Simulation summary

1. hexagonal Fe₆In₂SnSb in P-6m2, FM: DFT-r2SCAN total magnetic moment per atom 1.6 μB per atom